Computed values

Compound; Symmetry; System; Method; Remark; Result
Ru3 Sc4 Si1; P4/mmm, no. 123; -; r2SCAN; -; "cell length a 3.261 Å; cell parameter along the c axis 12.49 Å; mass density 6.391 g/cc; mean nearest-neighbour distance 2.744 Å; closest atom–atom distance 2.700 Å"
η2-AlCu; -; Ge-on-Cu substitution (GeCu) (site 3 of 3), sublattice concentration 1/15; PBEsol; -; energy of substitution 1.81 eV
Au5 Bi1 S4; P-1, no. 2; P-on-S substitution (PS) (2-fold site), sublattice concentration 1/12; HSE06; -; "computed widest DOS gap near the Fermi level E_F 0.595 eV; computed electronic gap between occupied and empty levels 0.000 eV"
Cs3RbBr4F4; Amm2; -; HSE06; -; computed band-gap energy 3.90 eV
In1 Lu2 Ni2; P4/mbm, no. 127; (100)-oriented surface, film 7.2 angstroms in thickness; PBEsol; doubtful; density of states N(E) averaged over approximately E_F ± 0.2 eV 0.745 states/eV per atom
Ni1 Rb2 Sb2; Cmcm, no. 63; -; HSE06; -; computed direct band gap 1.445 eV
Cu2 Mn1 S4 Si1; I-42m, no. 121; (100)-oriented surface, film 7.9 angstroms in thickness; r2SCAN; -; IP 5.73 eV
Ce2Si7; Cmmm; -; r2SCAN; -; density of states N(E) averaged over approximately E_F ± 0.4 eV 0.932 states/eV per atom
Ni5 Pd1 Se8; I-4m2, no. 119; neutral antisite Se on the Ni sublattice (SeNi) (6-fold site), supercell size: 28 atoms; HSE06; -; density of states N(E) averaged over approximately E_F ± 0.4 eV 0.413 states/eV per atom
ScInAl; P-6m2; (11-20) surface, 7.0 Å film; HSE06; doubtful: it includes the strain energy of another functional's geometry; specific surface energy 0.96 J m⁻²
Ag5 Pd1; Cmmm, no. 65; (010)-oriented surface, film 12.0 angstroms in thickness; r2SCAN; -; density of states N(E) averaged over approximately E_F ± 0.2 eV 0.257 states/eV per atom
LaAg3Al2; P6/mmm; -; r2SCAN; -; density of states N(E) averaged over approximately E_F ± 0.4 eV 0.534 states/eV per atom